Simulation summary

We ran PBE on BaCaSb4 (Pm) (-0.8% biaxial strain in the (001) plane) and found that its a is 4.822 Å, its lattice parameter b is 4.338 Å, its unit cell dimension c is 9.568 Å, its crystallographic density Dx is 5.651 g/cm^3, its mean nearest-neighbour (NN) spacing is 3.115 Å and its distance from calcium to the closest atom in its first coordination shell is 3.298 Å.